1. orthorhombic Cu2MgSiS4(110) covered by hexagonal MoP(10-10): r2SCAN+rVV10 shortest film–substrate distance 2.25 Å, dipole-induced potential shift at the interface 0.767 eV